Relaxed structures from a DFT study of an ordered alloy with Mg on 1 of 16 Ru sites in Ru (P63/mmc); neutral Ru15Mg cell of symmetry P-6m2, in tension along [0001]

They can include metastable forms, forms that only their symmetry keeps from distorting, and reference structures, such as a clean host or a free molecule. Many lattices were held, and may come from another functional.

The crystal with its guest (Ru15Mg), relaxed in r2SCAN with the lattice free:
{"group": "P-6m2", "cell": {"a": 5.422, "c": 8.572}, "sites": [["Mg", "1a", 0, 0, 0], ["Ru", "1b", 0, 0, 0.5], ["Ru", "2i", "2/3", "1/3", 0.2479], ["Ru", "3j", 0.5008, 0.0017, 0], ["Ru", "3k", 0.5025, 0.0051, 0.5], ["Ru", "6n", 0.1674, 0.3348, 0.2557]]}

The crystal with its guest (Ru15Mg), relaxed in r2SCAN with its tensile strain held at 1% and its other strains free:
{"group": "P-6m2", "cell": {"a": 5.408, "c": 8.658}, "sites": [["Mg", "1a", 0, 0, 0], ["Ru", "1b", 0, 0, 0.5], ["Ru", "2i", "2/3", "1/3", 0.2475], ["Ru", "3j", 0.5007, 0.0014, 0], ["Ru", "3k", 0.5026, 0.0052, 0.5], ["Ru", "6n", 0.1674, 0.3349, 0.2565]]}

The crystal with its guest (Ru15Mg), relaxed in r2SCAN with its tensile strain held at 2.5% and its other strains free:
{"group": "P-6m2", "cell": {"a": 5.39, "c": 8.786}, "sites": [["Mg", "1e", "2/3", "1/3", 0], ["Ru", "1f", "2/3", "1/3", 0.5], ["Ru", "2h", "1/3", "2/3", 0.2464], ["Ru", "3j", 0.1671, 0.3343, 0], ["Ru", "3k", 0.1694, 0.3388, 0.5], ["Ru", "6n", 0.3316, 0.1658, 0.2578]]}

The crystal with its guest (Ru15Mg), relaxed in r2SCAN with its tensile strain held at 5% and its other strains free:
{"group": "P-6m2", "cell": {"a": 5.364, "c": 9.001}, "sites": [["Mg", "1e", "2/3", "1/3", 0], ["Ru", "1f", "2/3", "1/3", 0.5], ["Ru", "2h", "1/3", "2/3", 0.2439], ["Ru", "3j", 0.1666, 0.3333, 0], ["Ru", "3k", 0.1697, 0.3393, 0.5], ["Ru", "6n", 0.3313, 0.1657, 0.2604]]}

The crystal with its guest (Ru15Mg), relaxed in r2SCAN with its tensile strain held at 7.5% and its other strains free:
{"group": "P-6m2", "cell": {"a": 5.34, "c": 9.215}, "sites": [["Mg", "1a", 0, 0, 0], ["Ru", "1b", 0, 0, 0.5], ["Ru", "2i", "2/3", "1/3", 0.2375], ["Ru", "3j", 0.0017, 0.5009, 0], ["Ru", "3k", 0.5034, 0.0067, 0.5], ["Ru", "6n", 0.1678, 0.3355, 0.2643]]}

The crystal with its guest (Ru15Mg), relaxed in r2SCAN with its tensile strain held at 10% and its other strains free:
{"group": "P-6m2", "cell": {"a": 5.316, "c": 9.429}, "sites": [["Mg", "1a", 0, 0, 0], ["Ru", "1b", 0, 0, 0.5], ["Ru", "2i", "2/3", "1/3", 0.2305], ["Ru", "3j", 0.0035, 0.5017, 0], ["Ru", "3k", 0.5038, 0.0077, 0.5], ["Ru", "6n", 0.1677, 0.3353, 0.2685]]}

The crystal with its guest (Ru15Mg), relaxed in r2SCAN with its tensile strain held at 12.5% and its other strains free:
{"group": "P-6m2", "cell": {"a": 5.293, "c": 9.644}, "sites": [["Mg", "1e", "2/3", "1/3", 0], ["Ru", "1f", "2/3", "1/3", 0.5], ["Ru", "2h", "1/3", "2/3", 0.2233], ["Ru", "3j", 0.1643, 0.3287, 0], ["Ru", "3k", 0.1712, 0.3425, 0.5], ["Ru", "6n", 0.3325, 0.1662, 0.2731]]}

The crystal with its guest (Ru15Mg), relaxed in r2SCAN with its tensile strain held at 17.5% and its other strains free:
{"group": "P-6m2", "cell": {"a": 5.249, "c": 10.072}, "sites": [["Mg", "1a", 0, 0, 0], ["Ru", "1b", 0, 0, 0.5], ["Ru", "2i", "2/3", "1/3", 0.2145], ["Ru", "3j", 0.0052, 0.5026, 0], ["Ru", "3k", 0.506, 0.012, 0.5], ["Ru", "6n", 0.1663, 0.3326, 0.282]]}

The crystal with its guest (Ru15Mg), relaxed in r2SCAN with its tensile strain held at 15% and its other strains free:
{"group": "P-6m2", "cell": {"a": 5.271, "c": 9.858}, "sites": [["Mg", "1e", "2/3", "1/3", 0], ["Ru", "1f", "2/3", "1/3", 0.5], ["Ru", "2h", "1/3", "2/3", 0.2184], ["Ru", "3j", 0.1642, 0.3284, 0], ["Ru", "3k", 0.172, 0.344, 0.5], ["Ru", "6n", 0.3334, 0.1667, 0.2778]]}

The crystal with its guest (Ru15Mg), relaxed in r2SCAN with its tensile strain held at 20% and its other strains free:
{"group": "P-6m2", "cell": {"a": 5.227, "c": 10.286}, "sites": [["Mg", "1a", 0, 0, 0], ["Ru", "1b", 0, 0, 0.5], ["Ru", "2i", "2/3", "1/3", 0.2109], ["Ru", "3j", 0.0058, 0.5029, 0], ["Ru", "3k", 0.5068, 0.0135, 0.5], ["Ru", "6n", 0.166, 0.3319, 0.2859]]}

The crystal with its guest (Ru15Mg), relaxed in PBEsol with the lattice free:
{"group": "P-6m2", "cell": {"a": 5.398, "c": 8.546}, "sites": [["Mg", "1a", 0, 0, 0], ["Ru", "1b", 0, 0, 0.5], ["Ru", "2i", "2/3", "1/3", 0.2481], ["Ru", "3j", 0.5007, 0.0014, 0], ["Ru", "3k", 0.5024, 0.0048, 0.5], ["Ru", "6n", 0.1675, 0.335, 0.2557]]}

The crystal with its guest (Ru15Mg), relaxed in PBEsol with its tensile strain held at 1% and its other strains free:
{"group": "P-6m2", "cell": {"a": 5.385, "c": 8.631}, "sites": [["Mg", "1a", 0, 0, 0], ["Ru", "1b", 0, 0, 0.5], ["Ru", "2i", "2/3", "1/3", 0.2477], ["Ru", "3j", 0.5006, 0.0012, 0], ["Ru", "3k", 0.5024, 0.0049, 0.5], ["Ru", "6n", 0.1675, 0.3351, 0.2564]]}

The crystal with its guest (Ru15Mg), relaxed in PBEsol with its tensile strain held at 2.5% and its other strains free:
{"group": "P-6m2", "cell": {"a": 5.367, "c": 8.759}, "sites": [["Mg", "1a", 0, 0, 0], ["Ru", "1b", 0, 0, 0.5], ["Ru", "2i", "2/3", "1/3", 0.2468], ["Ru", "3j", 0.5004, 0.0008, 0], ["Ru", "3k", 0.5025, 0.0051, 0.5], ["Ru", "6n", 0.1676, 0.3352, 0.2577]]}

The crystal with its guest (Ru15Mg), relaxed in PBEsol with its tensile strain held at 5% and its other strains free:
{"group": "P-6m2", "cell": {"a": 5.341, "c": 8.973}, "sites": [["Mg", "1e", "2/3", "1/3", 0], ["Ru", "1f", "2/3", "1/3", 0.5], ["Ru", "2h", "1/3", "2/3", 0.2446], ["Ru", "3j", 0.1667, 0.3333, 0], ["Ru", "3k", 0.1695, 0.3389, 0.5], ["Ru", "6n", 0.3311, 0.1656, 0.2602]]}

The crystal with its guest (Ru15Mg), relaxed in PBEsol with its tensile strain held at 7.5% and its other strains free:
{"group": "P-6m2", "cell": {"a": 5.317, "c": 9.187}, "sites": [["Mg", "1a", 0, 0, 0], ["Ru", "1b", 0, 0, 0.5], ["Ru", "2i", "2/3", "1/3", 0.2392], ["Ru", "3j", 0.0013, 0.5007, 0], ["Ru", "3k", 0.503, 0.006, 0.5], ["Ru", "6n", 0.1679, 0.3358, 0.2637]]}

The crystal with its guest (Ru15Mg), relaxed in PBEsol with its tensile strain held at 10% and its other strains free:
{"group": "P-6m2", "cell": {"a": 5.294, "c": 9.4}, "sites": [["Mg", "1e", "2/3", "1/3", 0], ["Ru", "1f", "2/3", "1/3", 0.5], ["Ru", "2h", "1/3", "2/3", 0.2321], ["Ru", "3j", 0.1653, 0.3306, 0], ["Ru", "3k", 0.17, 0.3399, 0.5], ["Ru", "6n", 0.331, 0.1655, 0.2676]]}

The crystal with its guest (Ru15Mg), relaxed in PBEsol with its tensile strain held at 12.5% and its other strains free:
{"group": "P-6m2", "cell": {"a": 5.271, "c": 9.614}, "sites": [["Mg", "1a", 0, 0, 0], ["Ru", "1b", 0, 0, 0.5], ["Ru", "2i", "2/3", "1/3", 0.2252], ["Ru", "3j", 0.0038, 0.5019, 0], ["Ru", "3k", 0.5038, 0.0075, 0.5], ["Ru", "6n", 0.1674, 0.3347, 0.2718]]}

The crystal with its guest (Ru15Mg), relaxed in PBEsol with its tensile strain held at 17.5% and its other strains free:
{"group": "P-6m2", "cell": {"a": 5.227, "c": 10.041}, "sites": [["Mg", "1e", "2/3", "1/3", 0], ["Ru", "1f", "2/3", "1/3", 0.5], ["Ru", "2h", "1/3", "2/3", 0.2161], ["Ru", "3j", 0.1645, 0.329, 0], ["Ru", "3k", 0.1716, 0.3433, 0.5], ["Ru", "6n", 0.3336, 0.1668, 0.2806]]}

The crystal with its guest (Ru15Mg), relaxed in PBEsol with its tensile strain held at 15% and its other strains free:
{"group": "P-6m2", "cell": {"a": 5.248, "c": 9.828}, "sites": [["Mg", "1a", 0, 0, 0], ["Ru", "1b", 0, 0, 0.5], ["Ru", "2i", "2/3", "1/3", 0.2201], ["Ru", "3j", 0.0042, 0.5021, 0], ["Ru", "3k", 0.5043, 0.0086, 0.5], ["Ru", "6n", 0.167, 0.334, 0.2762]]}

The crystal with its guest (Ru15Mg), relaxed in PBEsol with its tensile strain held at 20% and its other strains free:
{"group": "P-6m2", "cell": {"a": 5.205, "c": 10.255}, "sites": [["Mg", "1e", "2/3", "1/3", 0], ["Ru", "1f", "2/3", "1/3", 0.5], ["Ru", "2h", "1/3", "2/3", 0.2127], ["Ru", "3j", 0.1644, 0.3288, 0], ["Ru", "3k", 0.1726, 0.3452, 0.5], ["Ru", "6n", 0.334, 0.167, 0.2848]]}

The crystal with its guest (Ru15Mg), relaxed in RPBE with the lattice free:
{"group": "P-6m2", "cell": {"a": 5.486, "c": 8.681}, "sites": [["Mg", "1a", 0, 0, 0], ["Ru", "1b", 0, 0, 0.5], ["Ru", "2i", "2/3", "1/3", 0.2479], ["Ru", "3j", 0.5008, 0.0015, 0], ["Ru", "3k", 0.5026, 0.0053, 0.5], ["Ru", "6n", 0.1676, 0.3353, 0.2561]]}

The crystal with its guest (Ru15Mg), relaxed in RPBE with its tensile strain held at 1% and its other strains free:
{"group": "P-6m2", "cell": {"a": 5.473, "c": 8.767}, "sites": [["Mg", "1e", "2/3", "1/3", 0], ["Ru", "1f", "2/3", "1/3", 0.5], ["Ru", "2h", "1/3", "2/3", 0.2475], ["Ru", "3j", 0.1673, 0.3346, 0], ["Ru", "3k", 0.1693, 0.3387, 0.5], ["Ru", "6n", 0.3313, 0.1657, 0.2569]]}

The crystal with its guest (Ru15Mg), relaxed in RPBE with its tensile strain held at 2.5% and its other strains free:
{"group": "P-6m2", "cell": {"a": 5.456, "c": 8.898}, "sites": [["Mg", "1a", 0, 0, 0], ["Ru", "1b", 0, 0, 0.5], ["Ru", "2i", "2/3", "1/3", 0.2465], ["Ru", "3j", 0.5004, 0.0008, 0], ["Ru", "3k", 0.5028, 0.0056, 0.5], ["Ru", "6n", 0.1678, 0.3355, 0.2582]]}

The crystal with its guest (Ru15Mg), relaxed in RPBE with its tensile strain held at 5% and its other strains free:
{"group": "P-6m2", "cell": {"a": 5.43, "c": 9.115}, "sites": [["Mg", "1a", 0, 0, 0], ["Ru", "1b", 0, 0, 0.5], ["Ru", "2i", "2/3", "1/3", 0.2438], ["Ru", "3j", 0.0002, 0.5001, 0], ["Ru", "3k", 0.5031, 0.0061, 0.5], ["Ru", "6n", 0.1679, 0.3358, 0.2609]]}

The crystal with its guest (Ru15Mg), relaxed in RPBE with its tensile strain held at 7.5% and its other strains free:
{"group": "P-6m2", "cell": {"a": 5.405, "c": 9.332}, "sites": [["Mg", "1a", 0, 0, 0], ["Ru", "1b", 0, 0, 0.5], ["Ru", "2i", "2/3", "1/3", 0.238], ["Ru", "3j", 0.0016, 0.5008, 0], ["Ru", "3k", 0.5033, 0.0066, 0.5], ["Ru", "6n", 0.1679, 0.3359, 0.2646]]}

The crystal with its guest (Ru15Mg), relaxed in RPBE with its tensile strain held at 10% and its other strains free:
{"group": "P-6m2", "cell": {"a": 5.382, "c": 9.549}, "sites": [["Mg", "1e", "2/3", "1/3", 0], ["Ru", "1f", "2/3", "1/3", 0.5], ["Ru", "2h", "1/3", "2/3", 0.2309], ["Ru", "3j", 0.1651, 0.3302, 0], ["Ru", "3k", 0.1704, 0.3407, 0.5], ["Ru", "6n", 0.3311, 0.1655, 0.2687]]}

The crystal with its guest (Ru15Mg), relaxed in RPBE with its tensile strain held at 12.5% and its other strains free:
{"group": "P-6m2", "cell": {"a": 5.36, "c": 9.766}, "sites": [["Mg", "1e", "2/3", "1/3", 0], ["Ru", "1f", "2/3", "1/3", 0.5], ["Ru", "2h", "1/3", "2/3", 0.224], ["Ru", "3j", 0.1645, 0.329, 0], ["Ru", "3k", 0.171, 0.342, 0.5], ["Ru", "6n", 0.3322, 0.1661, 0.2731]]}

The crystal with its guest (Ru15Mg), relaxed in RPBE with its tensile strain held at 17.5% and its other strains free:
{"group": "P-6m2", "cell": {"a": 5.316, "c": 10.2}, "sites": [["Mg", "1e", "2/3", "1/3", 0], ["Ru", "1f", "2/3", "1/3", 0.5], ["Ru", "2h", "1/3", "2/3", 0.2151], ["Ru", "3j", 0.1643, 0.3285, 0], ["Ru", "3k", 0.1724, 0.3448, 0.5], ["Ru", "6n", 0.3339, 0.167, 0.282]]}

The crystal with its guest (Ru15Mg), relaxed in RPBE with its tensile strain held at 15% and its other strains free:
{"group": "P-6m2", "cell": {"a": 5.337, "c": 9.983}, "sites": [["Mg", "1e", "2/3", "1/3", 0], ["Ru", "1f", "2/3", "1/3", 0.5], ["Ru", "2h", "1/3", "2/3", 0.2191], ["Ru", "3j", 0.1644, 0.3288, 0], ["Ru", "3k", 0.1717, 0.3433, 0.5], ["Ru", "6n", 0.3331, 0.1666, 0.2776]]}
